DFT results

At the DFT-r2SCAN level, Ta₃Ru₄In₂ [I4/mmm, #139] (remark: the magnetic order is undecided) shows a magnetic moment per atom of 0.02 μB per atom. According to r²SCAN+rVV10, MgTa₆S₃ [I4/mmm, #139] has a magnetic moment per atom of 0.00 μB per atom. At the DFT-r2SCAN level, Ba₃SiTeSe₄ [I4/mcm, #140] shows a magnetic moment per atom of 0.00 μB per atom. At the r²SCAN+rVV10 level, Sb7Te [P3m1] shows a magnetic moment per atom of 0.00 μB per atom. At the HSEsol level, Ba₃PtZrSe₂S₄ [Cc, #9] shows a magnetic moment per atom of 0.00 μB per atom. According to DFT-r2SCAN, Sc13Ge16 [Cmmm] has a magnetic moment per atom of 0.00 μB per atom. According to DFT-HSE06, ZnMnO₂ [I4̄2d, #122] has a magnetic moment per atom of 0.00 μB per atom. According to DFT-r2SCAN, AgTiTa₆S₁₄ [P6₃/m, #176] has a magnetic moment per atom of 0.00 μB per atom. At the DFT-HSE06 level, LiHf2O4F [Cmcm] shows a magnetic moment per atom of 0.00 μB per atom. According to DFT-r2SCAN, Fe8AuB8 [Pmmn] (remark: the magnetic order is undecided) has a magnetic moment per atom of 0.92 μB per atom. According to DFT-r2SCAN, Cu₂Te₃ [Pmma, #51] has a magnetic moment per atom of 0.00 μB per atom. At the HSEsol level, AgIn₂₆As₂₆I [R3m, #160] shows a magnetic moment per atom of 0.00 μB per atom. According to r²SCAN+rVV10, SrBiSe₂ [R3̄m, #166] has a magnetic moment per atom of 0.00 μB per atom. According to DFT-r2SCAN, CeTh₃O₈ [Pmmm, #47] has a magnetic moment per atom of 0.00 μB per atom. According to DFT-r2SCAN, Sc7Pd39BeAlSn8 [Imm2] has a magnetic moment per atom of 0.00 μB per atom. At the DFT-r2SCAN level, Ti₂AlC [R3̄m, #166] shows a magnetic moment per atom of 0.00 μB per atom. According to DFT-r2SCAN, Zr7Pb2C6 [R-3m] has a magnetic moment per atom of 0.00 μB per atom. According to DFT-r2SCAN, PbBAsO₅ [P3₁, #144] has a magnetic moment per atom of 0.00 μB per atom. At the DFT-r2SCAN level, Hf15RuO32 [P1] (remark: the magnetic order is undecided) shows a magnetic moment per atom of 0.04 μB per atom. At the DFT-r2SCAN level, WIr [P2/m, #10] shows a magnetic moment per atom of 0.00 μB per atom. According to r²SCAN+U, Lu₂MoO₆ [P321, #150] has a magnetic moment per atom of 0.00 μB per atom. According to r²SCAN+rVV10, Er3CoI3 [P21/m] (remark: 4f moments left out) has a magnetic moment per atom of 0.00 μB per atom. At the DFT-r2SCAN level, Hf₃Sn₂CN [P2₁/m, #11] shows a magnetic moment per atom of 0.00 μB per atom. According to DFT-r2SCAN, Hf2ReRh [Fm-3m] has a magnetic moment per atom of 0.00 μB per atom. According to r²SCAN+U, Co₂TeO₆ [P3̄1m, #162] has a magnetic moment per atom of 0.00 μB per atom. At the r²SCAN+rVV10 level, ordered W₈.₅Mo₁.₅S₁₉ [Imm2, #44] shows a magnetic moment per atom of 0.00 μB per atom. At the DFT-r2SCAN level, GaAlO₃ [R32, #155] shows a magnetic moment per atom of 0.00 μB per atom. At the r²SCAN+rVV10 level, K₄MgS₃ [C2/m, #12] shows a magnetic moment per atom of 0.00 μB per atom. According to DFT-r2SCAN, Cs₂BeTi₃O₈ [P2₁, #4] has a magnetic moment per atom of 0.00 μB per atom. According to r²SCAN+rVV10, ZnGaPS [R3m, #160] has a magnetic moment per atom of 0.00 μB per atom. At the revTPSS level, Pt4Ag4Ga [R-3m] shows a magnetic moment per atom of 0.00 μB per atom. According to DFT-r2SCAN, Mg₂Zr₆N₉ [C2/m, #12] has a magnetic moment per atom of 0.00 μB per atom.